formula  case  functional  remark  min. d(N–Si), adsorbate N to surface Si [Å]  largest adsorption-induced change in Si-N bond length [Å]  largest adsorption-induced change in C-N bond length [Å]  largest adsorption-induced change in Si-H bond length [Å]
SiH3(NMe2) adsorbed on bare β-Si3N4(10-10)  adsorbed without dissociation, 0.76/nm²  r2SCAN+rVV10  at best metastable, as a reacted form is lower in r2SCAN+rVV10  1.87  0.140  0.050  -0.012